Simulation summary

Compound, Space group, Functional, Result
BaGa6Ir, #123, DFT-r2SCAN, compression modulus 79 GPa
SeSnY2, #166, r2SCAN+rVV10, real part ε1 of the complex permittivity for 633 nm light 6.3; Im(ε) at 633 nm 13
SrLa3Ru, Cmmm, DFT-r2SCAN, C_abs/V of a small sphere in water (400–700 nm) 19 μm²/μm³; C_abs/V of a small sphere in water (700–1350 nm) 6.5 μm²/μm³
AgGaAl5, P4/mmm, DFT-r2SCAN, free-carrier plasma frequency 9.01 eV; rms Fermi velocity ⟨v_F²⟩^(1/2) 11.6 ×10⁵ m/s; ρ0λ product 7.52 ×10⁻¹⁶ Ω m²; plasma frequency along the direction where it is lowest 7.70 eV; largest principal value of ωp 9.60 eV; resistivity scaling figure of merit ρλ for the best axis 6.76 ×10⁻¹⁶ Ω m²
Ga5Ir6Zr, #65, DFT-r2SCAN, C_abs/V of a small sphere in water (400–700 nm) 12 μm²/μm³; C_abs/V of a small sphere in water (700–1350 nm) 5.6 μm²/μm³
BaMo2(PO4)3, R-3c, r2SCAN+U, free-carrier plasma frequency 0.41 eV; rms Fermi velocity ⟨v_F²⟩^(1/2) 0.87 ×10⁵ m/s; ρ0λ product 267 ×10⁻¹⁶ Ω m²; plasma frequency along the direction where it is lowest 0.36 eV; largest principal value of ωp 0.50 eV; resistivity scaling figure of merit ρλ for the best axis 198 ×10⁻¹⁶ Ω m²
La2Sb3Y, #71, r2SCAN+rVV10, E_f -1.47 eV per atom
silver orthoborate (Ag3BO3), #167, DFT-r2SCAN, "silver 4d occupation number per atom 9.8; silver 4d band centre (filled states only, valence band top at zero) -2.74 eV; boron 2p occupation number per atom 1.1; boron 2p band centre (filled states only, valence band top at zero) -5.43 eV; oxygen 2p occupation number per atom 5.0; oxygen 2p band centre (filled states only, valence band top at zero) -4.04 eV"